Computed values

According to r2SCAN+rVV10, the HfN(110)/Mg(0001) interface has a reversible work per unit area to separate the interface into two free surfaces of 2.23 J m⁻², a work of adhesion (capped at twice the metal surface energy) of 1.33 J m⁻², a contact angle θ of 0 ° and a film–substrate separation of 2.38 Å.

According to r2SCAN+rVV10 with HSE06 band edges, a TaN(10$\bar{1}$0) [P$\bar{6}$m2] contact to trigonal CaZn$_{2}$P$_{2}$(0001) (remark: this method failed a lab check: a barrier's change between two metals on one substrate) has a Schottky barrier to the conduction band of 1.51 eV and a Schottky barrier to the valence band of -0.01 eV.

At the r2SCAN level, the crystalline Ta$_{3}$W–amorphous ZrO$_{2}$ interface (remark: a learned potential made the glass) shows a work function of the separated electrode of 3.810 eV and an unrelaxed interfacial separation energy per unit area of 3.443 J m⁻².

At the r2SCAN+rVV10 with HSE06 band edges level, cubic Mg$_{2}$Ge(111) on top of cubic Si(111) shows a VBM of Mg$_{2}$Ge relative to Si of 0.23 eV and a CBM of Mg$_{2}$Ge relative to Si of -0.46 eV.

At the r2SCAN+rVV10 level, a tetragonal BaTe$_{3}$(100)/zircon-type NbBO$_{4}$(110) stack shows a work per unit area to separate the interface into two free surfaces of 0.60 J m⁻², a d$_{min}$ (film–substrate) of 2.58 Å and an interfacial dipole energy of -0.81 eV.

According to r2SCAN+rVV10, a β′-NbRu(101)/cubic KMgF$_{3}$(100) stack has a d$_{min}$ (film–substrate) of 2.19 Å and an interfacial dipole energy of 1.47 eV.

According to r2SCAN+rVV10 with HSE06 band edges, a bcc V(110) contact to orthorhombic MoO$_{3}$(100) (remark: this method failed a lab check: a barrier's change between two metals on one substrate) has a Schottky barrier to the conduction band of 0.16 eV and a Schottky barrier to the valence band of 3.04 eV.

According to dielectric-dependent PBE0, single-layer WSe$_{2}$ with an amorphous Hf$_{0.6}$Tb$_{0.4}$O$_{1.8}$ overlayer (remark: a learned potential made the glass; this method failed its lab check; 4f levels left out) has a calculated E$_{g}$ (insulator) of 6.016 eV.

At the r2SCAN+rVV10 with HSE06 band edges level, a hexagonal AuSn(0001) contact to orthorhombic Si$_{2}$N$_{2}$O(100) (remark: this method failed a lab check: a barrier's change between two metals on one substrate) shows a Schottky barrier to the conduction band of 3.83 eV and a Schottky barrier to the valence band of 2.82 eV.

At the r2SCAN level, TiAl on AlP(110) shows an interfacial energy γ of 0.07 J m⁻².

According to r2SCAN+rVV10, P-6m2 NbN(10-11) on R-3m MgAl2Se4(0001) (remark: this method failed a lab check: work of separation) has a work per unit area to separate the interface into two free surfaces of 0.90 J m⁻².

At the r2SCAN with HSE06 band edges level, BaSi/Si(100), with segregated Cl (remark: this method failed its lab check) shows a Schottky barrier to the conduction band of 0.54 eV and a Schottky barrier to the valence band of 0.58 eV.